First-principles data

## iodine atom moving along Si(III)-Si(III)-O in SiO2 glass with a single oxygen vacancy (entry no. 3, Si-Si bond length of 2.32 Å and Si-O-Si bond angle of 119 degrees)
HSE06 (CP2K, on relaxed structures, auxiliary basis: admm-tz2p) results
defect formation energy relative to the atom in c-Si: -2.01 eV

## Ge migration along the Si⁰–Si²⁺–O path at the Si(001)/SiO2 interface (model A, entry 7, Si–Si distance 2.40 Å, Si–O–Si angle 136°)
HSE06 (VASP, on a learned potential's structure, mesh: 2) results
defect formation energy relative to the atom in c-Si: 3.19 eV

## P atom migrating along Si(0)–Si(II)–O in Si(111)–SiO2 interface model A (entry 60, 2.39 Å Si–Si bond, 147° Si–O–Si angle) strained by -3.1%
HSE06 (CP2K, on relaxed structures, mesh: 1) results
defect formation energy relative to the atom in c-Si: 1.08 eV

## C jump along Si⁰–Si³⁺–O at Si(110)/SiO2 (model H, entry 17, d_Si–Si = 2.34 Å, θ_Si–O–Si = 129°)
r²SCAN (VASP, relaxed, mesh: 4) results
defect formation energy relative to the atom in c-Si: 1.79 eV

## Si migration along the Si²⁺–O–Si⁴⁺ path at the Si(110)/SiO2 interface (model A, across-type path 2, Si–O–Si angle 128°)
HSE06 hybrid DFT results
defect formation energy relative to the atom in c-Si: 3.49 eV
ΔE of the hop: 0.380 eV
migration barrier E_m: 1.63 eV

## Sb hopping along Si⁰-Si²⁺-O at a thick Si(001)/SiO2 interface, model C (entry 30: Si-Si 2.33 Å, Si-O-Si 141°)
r²SCAN (CP2K, on a learned potential's structure) results
defect formation energy relative to the atom in c-Si: 3.07 eV

## O migration along the Si⁰–Si²⁺–O path at the Si(001)/SiO2 interface (model B, entry 12, Si–Si distance 2.34 Å, Si–O–Si angle 138°)
HSE06 hybrid DFT results
defect formation energy relative to the atom in c-Si: -0.81 eV

## As diffusion step at the (001) Si/SiO2 boundary (structure B, path Si³⁺→O→Ge-substituted Si³⁺ site, across #6, Si-O-Si = 137°)
r²SCAN (CP2K, relaxed, cutoff ry: 1200, force limit: 0.02, mesh: 1, spin orbit: False) results
defect formation energy relative to the atom in c-Si: 3.94 eV

## Na migration along Si²⁺-O-Si⁴⁺ at the Si(001)/SiO2 interface (model A, across site 15, Si-O-Si angle 142°)
HSE06 hybrid DFT results
defect formation energy relative to the atom in c-Si: -2.76 eV
ΔE of the hop: 0.930 eV
migration barrier E_m: 1.28 eV

## C hopping along NH(for O)-Si⁴⁺-O at a Si(110)/SiO2 interface, model A (around 17: Si-O-Si 135° and 117°) at -3.5% strain
r²SCAN (VASP, relaxed, arrangements: 3, force limit: 0.015) results
defect formation energy relative to the atom in c-Si: 3.27 eV

## elementary arsenic jump along O–Si⁴⁺–O in the amorphous SiO2 network (model A, around site 53, intertetrahedral Si–O–Si angles 132° and 145°)
r²SCAN (VASP, on a learned potential's structure, spin orbit: False) results
defect formation energy relative to the atom in c-Si: 2.35 eV

## sulfur diffusion along Si¹⁺-O-Si⁴⁺ in model C of the Si(110)/SiO2 interface (across path 10, Si-O-Si bond angle 135°)
HSE06 (VASP, on relaxed structures, arrangements: 3) results
defect formation energy relative to the atom in c-Si: 0.91 eV